Simulation summary

* otherwise H-terminated Si(111), band of the symmetric P-H stretch of PH2 bonded to Si (one mode per cell) at the reacting site after the step PH3(g) → PH2* + H* (at two neighbouring top atoms (bare Si and bare Si)), 1.2 nm² per periodic cell: r2SCAN+rVV10 (remark: the product may have lower forms) mean bond length ⟨r⟩ of the stretching bonds 1.423 angstrom, longitudinal Cartesian force constant between the bonded atoms 19.6 eV/Å²
* amorphous SiO₂ with 4.1 OH/nm², band of the Hf-Cl stretch of Cl bonded to Hf (mixed with the torsion of OH bonded to Si; one mode per cell) at the reacting site before the step O-H* + O-HfCl3* → (O)2HfCl2* + HCl (earlier: HfCl4 binds at O-H and loses Cl as HCl), 1.5 nm² per periodic cell: GGA-PBEsol (remark: one small patch, and a learned potential made the glass) mean bond length ⟨r⟩ of the stretching bonds 2.298 angstrom